- NbWCN (P3m1), (11-20) surface plane, 8.7-Å-thick slab: r2SCAN+SOC (remark: doubtful: it includes the strain energy of another functional's geometry) surface energy 3.47 J m⁻²